Computed values

formula & method & remark & second-lowest directional hopping barrier for surface diffusion [eV] \\
\hline
Cl_1 on clean AlN(101̄0) & r²SCAN+rVV10 & this method missed its lab check on barriers & 1.741 \\
single aluminum adatom on the silicon (100)-(2×1) surface with one hydrogen atom bonded to every dimer atom & HSE06//r²SCAN+rVV10 & the same calculation in r2SCAN+rVV10 missed its lab check on barriers & 0.238 \\